Computed values

Q: What does GGA-PBEsol give for LaY2NC2 [P-3m1, #164] (biaxially strained by -2% in the (0001) plane) (remark: without LO-TO splitting)?
A: The top optical phonon is 472 cm⁻¹.

Task: estimate the LDA result for ordered GaAs0.25P0.75 [Cm, #8] (remark: doubtful: it includes the strain energy of another functional's geometry).
Answer: energy of mixing from GaAs and GaP in the P63mc structure 6.374 meV/atom

Task: estimate the r²SCAN result for R-Nb2O5 [C2/m, #12] (-2% [001] uniaxial strain).
Answer: lowest optical phonon at the zone centre (negative if imaginary) 116.2 cm⁻¹, mean electronic relative permittivity 4.954 and long-wavelength refractive index (mean over directions) 2.226
In the lab, unstrained Nb2O5 (B, C2/c) shows a refractive index of 2.64 (at 632.8 nm).

Q: What does HSE12s give for Ta [Im-3m] (+6.75% shear strain between [110] and [001])?
A: The calculated band gap is 0.00 eV.
In experiments on unstrained Ta (Im-3m), the band gap is 0 eV (a metal, no gap).

Task: estimate the BLYP result for Sr3PN [Cm, #8] (remark: doubtful: it includes the strain energy of another functional's geometry).
Answer: energy of formation -0.99 eV per atom

Q: What does PET-OMat-S (machine-learned potential) give for Ta3Nb3C4 [Amm2]?
A: The transverse speed of sound in a polycrystal is 3.005 km/s and the elastic Debye temperature is 434.1 K.

Q: What does GGA-PBEsol give for TiSiC2 [P-4m2, #115] (-0.5% [110] uniaxial strain)?
A: The volume is 11.6 Å³ per atom.

Task: estimate the HSE06 result for Cd3S2Te [I-4m2, #119].
Answer: lattice constant a 4.334 Å, lattice constant c 18.21 Å, density 5.137 g/cm³, mean distance to the nearest neighbour 2.612 Å and mean distance from S to its 4 nearest neighbours 2.576 Å

Task: estimate the PET-MAD-S 1.6 (machine-learned potential) result for Al2C [P63/mmc] (remark: without LO-TO splitting).
Answer: top optical phonon 612 cm⁻¹

Q: What does GGA-PBEsol give for CuAl5 [P4/mmm, #123]?
A: The volume is 15.1 Å³ per atom.

Task: estimate the HSE06 result for LiTaPtZn [F-43m, #216].
Answer: calculated band gap 1.20 eV

Q: What does PET-OMAD-S (machine-learned potential) give for LaZn4Ag2 [I4/mmm, #139]?
A: The energy of formation is -0.25 eV per atom.

Q: What does LDA give for ZrAuIn2 [P4/mmm, #123]?
A: The energy of formation is -0.46 eV per atom.

Task: estimate the r2SCAN+D3(BJ) result for ordered Ba0.5Sr0.5LuSe3 [Cm, #8].
Answer: calculated smallest direct gap 2.405 eV

Q: What does HSE06 give for Cs2Mg2SnTe4 [C2/m]?
A: The mean electron mass is 0.43 electron masses.

Q: What does r²SCAN give for Ag5Cu3 [P4/mmm, #123] (+0.75% [110] uniaxial strain)?
A: The lowest optical phonon at the zone centre (negative if imaginary) is 49.70 cm⁻¹.

Task: estimate the HSE06 result for Mg2Si [Fm-3m].
Answer: calculated smallest direct gap 2.606 eV
Measurements on Mg2Si (Fm-3m) find a smallest direct gap of 2.27 eV (antifluorite, E0 transition at k = 0, tentative assignment, electroreflectance).

Q: What does SCAN give for ScIn5N6 [P-4m2]?
A: The calculated band gap is 0.35 eV.

Task: estimate the HSE12 result for ErCoAg [Imma, #74].
Answer: density of states within about 0.2 eV of the Fermi level 0.539 states/eV per atom, spin polarisation near the Fermi level 5.79 % and largest spin moment on one atom 2.974 μB

Q: What does GGA-PBEsol give for Co3PdMn4 [Im-3m, #229] (in the Co3NiMn4 lattice)?
A: The density of states within about 0.2 eV of the Fermi level is 0.806 states/eV per atom, the spin polarisation near the Fermi level is 59.73 % and the largest spin moment on one atom is 2.985 μB.

Task: estimate the DSH result for BeMg3SeTe3 [P3m1, #156].
Answer: calculated smallest direct gap 3.267 eV

Q: What does r²SCAN give for Sc2NiAg [P4/mmm, #123]?
A: The volume is 17.7 Å³ per atom.

Task: estimate the MACE-MPA-0 (machine-learned potential) result for MgMnNi4Au2N2 [I4/mmm, #139] (biaxially strained by -1% in the (100) plane) (remark: not the ground state; without LO-TO splitting).
Answer: top optical phonon 556 cm⁻¹

Task: estimate the HSE06 result for BaSrLaTaO6 [Cm, #8] (remark: doubtful: it includes the strain energy of another functional's geometry).
Answer: energy of mixing from Ba2LaTaO6 and Sr2LaTaO6 in the C2/m structure 5.437 meV/atom